DFT results

## an O vacancy near the interface of SiO2 on Si(110), 0.9 Å into the amorphous SiO2 from interface 2, at a site bonded to 2 Si
HISS results
remark: one site in one model; shallow levels aren't counted
stable charge q for EV ≤ EF ≤ EC of Si: 0.00 e

## Si_3≡Si• defect near the interface of the La-doped HfO2/SiO2/Si(001) stack, 0.7 Å into the Si from interface 4, the lower (001) face of Si against SiO2
DFT (r2SCAN) results
remark: one site in one model; shallow levels aren't counted
stable charge q for EV ≤ EF ≤ EC of Si: 0.00 e